HSE12s run on CuSF (C2/m) finished: computed band gap = 0.0 eV
PBEsol+U run on UPO (P4/nmm) finished: largest spin moment on one atom = 2.177 μB
PBEsol run on MoCo3Si5 (I-4m2) finished: elastic constant C33 = 295.2 GPa, elastic constant C44 = 92.59 GPa, Poisson's ratio (Hill average) = 0.313, longitudinal speed of sound in a polycrystal = 7.358 km/s, transverse speed of sound in a polycrystal = 3.836 km/s, elastic Debye temperature = 543.0 K
optB88-vdW run on CaIrAlSn (Cmc21), pressure: 2 GPa finished: density of states within about 0.2 eV of the Fermi level = 0.455 states/eV per atom
MS-B86bl run on InZrN2 (Fd-3m) finished: density of states within about 0.4 eV of the Fermi level = 0.362 states/eV per atom
rev-vdW-DF2 run on GaAlAsBi (Pmn21) finished: volume = 28 Å³/atom
SevenNet-0 (machine-learned potential) run on Y3InS6 (Cmc21), -2.25% [100] uniaxial strain finished: energy relative to the unstrained cell = 3.494 meV/atom, uniaxial stress, positive in tension = -2.089 GPa
HSE06 run on PbSnBi2 (I-42d) finished: computed band gap = 0.0 eV
HSE06 run on In3Se (R-3m) finished: computed band gap = 0.0 eV
HSE06 run on RuRhCo2Al4 (I4/mmm), +0.75% equibiaxial strain in (001) finished: computed band gap = 0.0 eV
LDA run on Ti2VSSe5 (P3m1) finished: density of states within about 0.2 eV of the Fermi level = 0.409 states/eV per atom, spin polarisation near the Fermi level = 25.20 %, largest spin moment on one atom = 1.050 μB
PBEsol run on Cr2RhPt (Cmmm) (remark: not the ground state; doubtful) finished: volume = 13 Å³/atom
MS0 run on Cu6Sn (R-3m) (remark: doubtful: it includes the strain energy of another functional's geometry) finished: energy of formation = 0.0 eV/atom
PBEsol run on WAu7 (I4/mmm) finished: density = 19.29 g/cm³, mean distance to the nearest neighbour = 2.813 Å, lattice constant a = 4.225 Å, lattice constant c = 15.07 Å, mean distance from the Au site to its 12 nearest neighbours = 2.886 Å
PET-OMAD-S (machine-learned potential) run on Zr6GaSi (P-6m2) finished: bulk modulus = 108 GPa
MS0 run on Mn2Ru4SiGe (P4/mmm) (remark: doubtful: it includes the strain energy of another functional's geometry) finished: energy of formation = -0.5 eV/atom